Within r2SCAN, rhombohedral FePd3Sb8 (iron palladium antimonide) (R-3) is found to have a distance between the nearest iron and antimony atoms of 2.65 angstrom and a distance between the nearest palladium and antimony atoms of 2.69 angstrom. Ca3Au4Ga7 (C2/m) was studied in r2SCAN, where its interband ε2 at 3 eV equals 9.4 and its interband ε2 at 5 eV equals 5.2. Within r2SCAN, orthorhombic YbNiSn intermetallic (Pnma) is found to have an interband ε2 at 0.5 eV of 73, an interband ε2 at 0.75 eV of 49, an interband ε2 at 1 eV of 28, an interband ε2 at 1.25 eV of 19, an interband ε2 at 1.5 eV of 16 and an interband ε2 at 2 eV of 15. Within r2SCAN, Ni2InSeS2 (Cc) is found to have a bulk modulus B0 of 64 GPa. Within r2SCAN, alpha-ZnLi2GeS4 is found to have a C44 of 22.1 GPa, a C55 of 18.0 GPa and a C66 of 24.3 GPa. orthorhombic Ca4Ru intermetallic (Ibam) was studied in r2SCAN+rVV10, where its spectral extent of optical hyperbolicity equals 0.00 eV and its average interband contribution to Im(ε) in the 800–2500 nm range equals 21. tetragonal Ba2CuAu3Ge4 (barium copper gold germanide) (P-4m2) was studied in r2SCAN, where its CIE L* equals 75, its CIELAB red-green coordinate a* equals 6, its CIE 1976 b* coordinate equals 7 and its CIELAB chroma C* equals 9. orthorhombic NpAcPO2 (Cmcm) was studied in HSE06, where its computed band-gap energy equals 0.0 eV.